Computed values

crystal  case  functional  remark  result
monoclinic HfO2, space group P21/c, doped with silver (6.25% of cation sites) and containing 4.69% compensating oxygen vacancies  stress-free, Hf30Ag2O61 SQS supercell, one configuration  r2SCAN+rVV10  -  average Bader charge of Ag 0.62 e; average Bader charge of Hf 2.71 e; average Bader charge of O -1.35 e
Ag-doped tetragonal (P42/nmc) Hf0.5Zr0.5O2 with Ag on 6.25% of cation sites and compensating vacancies on 4.69% of O sites  stress-free, Hf15Zr15Ag2O61 SQS supercell, one configuration  r2SCAN+rVV10  the tetragonal cell is distorted, and is tetragonal only on average  average Bader charge of Ag 0.67 e; average Bader charge of Hf 2.73 e; average Bader charge of Zr 2.69 e; average Bader charge of O -1.35 e